Simulation summary

When BeAg2PbSe4 in I-4 is calculated with MACE-MPA-0 (machine-learned potential), the lowest ω_opt(Γ) (< 0 if imaginary) is 39.82 cm⁻¹.

We ran r²SCAN on Fe7Si in I4/mmm (remark: doubtful) and found that its GH is 71.21 GPa, its Hill-averaged Young's modulus is 187.4 GPa, its elastic constant C11 is 307.0 GPa, its elastic constant C12 is 59.84 GPa, its elastic constant C13 is 144.4 GPa and its elastic constant C33 is 213.7 GPa.